AlMo₃ (space group Pm3̄n, no. 223), (110) face, outer planes as cut: Mo2/Mo2/Mo2/Al2 at depths of 0.0/0.9/1.8/2.6 Å / rev-vdW-DF2 (remark: not checked against measurements) / WF: 4.20 eV
Zr2Si (space group I4/mcm), Si vacancy / PBEsol + defect scattering theory (remark: not checked against measurements) / direction-averaged residual resistivity per atomic percent in the dilute limit: 13.3 μΩ cm per at.%
the gas-phase ligand exchange TaCl5 + SiH(CH3)3 → TaHCl4 + SiCl(CH3)3 / ωB97X-D3(BJ) / length of the new tantalum–hydrogen bond in the first reaction product: 1.73 Å / Mayer bond order of the new Ta-H bond in the first product: 0.96 / Hirshfeld atomic charge of tantalum in product 1: 0.58 e / new Si–Cl bond length in the second product: 2.08 Å / Mayer bond order (MBO) of the newly formed Si–Cl bond in the second product: 1.09 / Hirshfeld charge on Si in the second product: 0.39 e
amorphous In-Ga-Zn oxide (In:Ga:Zn = 5:1:6), Zn atom (bonded to 4 O; 2.41 Å from the defect) at an O vacancy holding two H (charge +2; as one H on metal and a hydroxyl; the missing O was bonded to 2 In and 1 Ga; nearest metals Ga at 1.7 Å, In at 2.1 Å, Zn at 3.2 Å, In at 3.3 Å and Zn at 3.4 Å) / r2SCAN (remark: such values missed their lab check; a learned potential made the glass) / ⁶⁷Zn C_Q: 23.7 MHz / EFG asymmetry parameter η: 0.74
amorphous InGaZnO4 of low density (5.53 g/cm³), O atom (bonded to 3 In and 1 Ga; to 2 In and 2 Ga without the defect; 3.56 Å from the defect) at interstitial H (charge -1; as a hydroxyl; nearest metals In at 2.5 Å, In at 2.7 Å, Ga at 2.9 Å, In at 3.0 Å and Ga at 3.0 Å) / r2SCAN (remark: such values missed their lab check; a learned potential made the glass; it may ionize in a larger cell; metals trap two of the electrons, and in HSE06 such forms are almost never as stable as charge +1) / ¹⁷O quadrupole coupling C_Q (eQV_zz/h): 3.61 MHz / EFG asymmetry parameter η: 0.56
aqueous SiCl(OH)₂-Cl + F⁻ reaction (Si–Cl scission), associative attack at 1 molar etchant, with 3 more water molecules included explicitly / LC-ωPBE-D3(BJ)/SMD//B3LYP-D4 (remark: this method missed its lab check; the change with temperature is unreliable) / log10 of the reaction rate per bond in 1/s from the Eyring equation at 80 °C with 1 M etchant: 5.4
transition state in the aqueous cleavage of the Ge-Si bond of GeH2(SiH3)-SiH3 (a cluster model of SiGe) by water (helped by HF), 3 further explicit waters, etchant at 1 mol/L, direct path with no adduct; at this point: Si-F forms, Ge-O forms, Ge-Si breaks and H transfer / B3LYP-D4/C-PCM / Ge-Si bond distance (bond to the leaving group): 3.211 Å / imaginary frequency (absolute value): 607 1/cm / incipient Ge–O bond length: 1.993 Å / entering group–reaction centre–leaving group angle: 170 degrees
NaCl-type AlN with Y substituting 8.33% of the cations, unstressed, disorder represented by a single Al₄₄Y₄N₄₈ quasirandom cell / HSE06 on r2SCAN+rVV10 geometries (remark: not checked against measurements) / E_VBM − E_VBM(wurtzite), aligned at the anions: 0.72 eV / conduction band edge position relative to the wurtzite conduction band edge, aligned at the anions: -0.10 eV
nickel monosilicide (NiSi) (space group Pnma, no. 62), randomly placed interstitial N atoms, concentration of 6.2 per 100 host sites / PBEsol (remark: a cell changed shape, which a film might not allow) / typical nearest-neighbor distance d(N–N): 3.88 Å / typical separation of N from its nearest Ni neighbour: 1.92 Å / typical separation of N from its nearest Si neighbour: 1.73 Å / typical nearest-neighbor distance d(Ni–Ni): 2.58 Å / typical separation of Ni from its nearest Si neighbour: 2.27 Å / typical nearest-neighbor distance d(Si–Si): 2.66 Å
the gas-phase ion-pair formation e⁻ + Rh(acac)(C2H4) → Rh(acac)⁻ + C2H4⁺ + e⁻, acac: acetylacetonato / r2SCAN-D4//ωB97X-D3(BJ) (remark: not checked against measurements; a ground state's spin is unsure) / thermochemical threshold at 0 K: 11.55 eV
a 6-atom Cu cluster on Si(100)-(2×1), with one OH and one H on each dimer, and every OH on the same side of the row, lowest flat-lying form / r2SCAN+rVV10 (remark: an atom lies within the surface; the flat form isn't level) / minimum Cu–Cu distance within the cluster: 2.26 Å / shortest bond length to surface H: 1.66 Å / Bader charge transfer from the cluster to the support (positive when the cluster loses electrons): -0.39 e / Σm_Hirshfeld over the cluster atoms (spin only): 0.0 Bohr magnetons / cluster adhesion energy referenced to the unrelaxed gas-phase cluster in its supported shape (positive means bound): 6.59 eV
Ni₂SrGe (space group P6₃/mmc, no. 194), r2SCAN-optimized geometry / PBEsol + Boltzmann transport with a constant relaxation time (remark: the same calculation in r2SCAN missed its lab check on Hall coefficients for a constant mean free path; so anisotropic that a polycrystal's value can lie far from the mean) / ordinary Hall coefficient R0 at 295 K in a weak field parallel to a (negative for electron-like carriers): -0.497 ×10⁻¹⁰ m³/C / ordinary part of the weak-field Hall coefficient at 295 K for H//c (RH < 0 if electron-like): 0.861 ×10⁻¹⁰ m³/C / directional mean of the ordinary Hall coefficient for ωcτ ≪ 1 at 295 K (RH < 0 for electrons): -0.044 ×10⁻¹⁰ m³/C
HCOOH adsorbed on Rh(211) precovered with 1.7 hfac per nm², 1.78 nm² cell, hfac: hexafluoroacetylacetonate / rev-vdW-DF2 (remark: the search may have missed a lower arrangement of the layer) / net QTAIM charge on the adsorbate: 0.07 e / adsorbate-induced work function change: -0.30 eV / wavenumber of the stiffest harmonic adsorbate mode: 3022 1/cm
gaseous Ti(OtBu), name: (tert-butoxo)titanium / ωB97M-V//ωB97X-D3(BJ) (remark: not checked against measurements; a ground state's spin is unsure) / VIE: 6.00 eV / IP_ad (cation rearranges during geometry optimization): 6.06 eV / electron affinity at the fixed neutral geometry: 0.49 eV / adiabatic EA: 0.73 eV
monoclinic (P21/c) Hf₀.₅Zr₀.₅O₂ where Al and Ti occupy 12.5% and 6.25% of the cation sites and compensating vacancies occupy 3.12% of the O sites, unstressed, disorder represented by a single Hf₁₃Zr₁₃Al₄Ti₂O₆₂ quasirandom cell / r2SCAN+rVV10 (remark: not checked against measurements) / calculated band gap (counting any defect levels): 3.35 eV
tetragonal (P42/nmc) phase of ZrO₂ doped with Ca on 3.12% of cation sites, with 1.56% of the O sites vacant for charge compensation, lattice-matched to the polar phase's (111) plane under -1% biaxial strain, own minimum-energy orientation, cation disorder from a single Zr₃₁CaO₆₃ SQS / HSE06 on r2SCAN+rVV10 geometries (remark: not checked against measurements) / calculated band gap (counting any defect levels): 5.57 eV